DFT results

According to DFT (PBEsol), a neutral vacant tin site (5-fold site) in Sr2Pd4Sn3As [No. 115] (supercell of 30 atoms) has a density of electronic states g(E) within roughly 0.4 eV on either side of the Fermi level of 0.474 states/eV per atom.
At the HISS level, a neutral vacant palladium site in SrScPd2Al [No. 119] (supercell of 25 atoms) shows a density of electronic states g(E) within roughly 0.4 eV on either side of the Fermi level of 0.562 states/eV per atom.